* the reaction CH3N(CH)CHCN(CH3)CH3* + O* → CH3N(CH)CHCN(CH2)CH3* + OH* on Co(0001): RPBE//rev-vdW-DF2 (remark: not checked against measurements) energy of reaction with all species adsorbed separately 0.40 eV